First-principles data

1. La2AgCu in Amm2: PET-OMat-S (machine-learned potential) enthalpy of formation -0.20 eV per atom
2. boron monoselenide (BSe) in No. 164: r2SCAN+rVV10 enthalpy of formation -0.22 eV per atom
3. Zn2ZrTiN4 in No. 10: HSE06 hybrid DFT enthalpy of formation -0.87 eV per atom
4. Sn3GeSi2 in Imm2: r2SCAN meta-GGA enthalpy of formation 0.13 eV per atom